First-principles data

compound  functional  remark  activation barrier from the separately adsorbed reactants [eV]
elementary step MoF5* + B* → MoF4* + BF* on Mo(110)  r2SCAN+rVV10//rev-vdW-DF2  the same calculation in rev-vdW-DF2 missed its lab check; a lower path, on which other bonds change too, may exist  1.26